Simulation summary

formula; symmetry; theory; direct absorption onset at α = 1 μm⁻¹ [eV]; theoretical optical absorption onset relative to Eg [eV]; direct absorption onset at α = 10 μm⁻¹ [eV]; optical absorption coefficient for vertical transitions at a wavelength of 589 nm [per μm]; theoretical maximum power conversion efficiency of a 0.5 μm thick solar cell from direct absorption [%]
Li5BiO5; C2/m; r2SCAN shifted to the HSE06 gap; 3.75; 0.71; 4.02; 0.00; 0.4
C15H17N5O2; P-1; r2SCAN+rVV10 shifted to the HSE06 gap; 4.65; 0.02; 4.80; 0.00; 0.0
RbAgAl2Br8; P-3; r2SCAN+rVV10 shifted to the HSE06 gap; 5.27; 0.82; 5.93; 0.00; 0.0
thallium tantalum oxide TlTaO3; P-31c; r2SCAN shifted to the HSE06 gap+SOC; 3.66; 0.92; 4.16; 0.00; 0.5
Be2O8P2Pb; P21/c; r2SCAN shifted to the HSE06 gap; 6.33; 0.15; 6.48; 0.00; 0.0
cerium magnesium hydride CeMg2H7; P41212; r2SCAN shifted to the HSE06 gap; 3.10; 0.03; 5.34; 0.00; 3.0
C14H24Cu2O22; P-1; r2SCAN+rVV10 shifted to the HSE06 gap; 4.45; 0.03; 5.76; 0.00; 0.0
copper magnesium vanadium oxide Cu3MgV4O14; P1; r2SCAN shifted to the HSE06 gap; 3.66; 0.17; 3.86; 0.00; 0.6
thallium thorium fluoride Tl3ThF7; Cmcm; r2SCAN shifted to the HSE06 gap; 4.08; 0.01; 4.24; 0.00; 0.0
KSrMnCl5; C2/c; r2SCAN+U+rVV10 shifted to the HSE06 gap; 5.80; 0.19; 6.74; 0.00; 0.0
Cr(NH3)2F3; C2/m; r2SCAN+U+rVV10 shifted to the HSE06 gap; 6.47; 1.15; 6.92; 0.00; 0.0
Li4Mn3O16P4V; Pm; r2SCAN+U shifted to the HSE06 gap; 4.43; 0.77; 7.41; 0.00; 0.0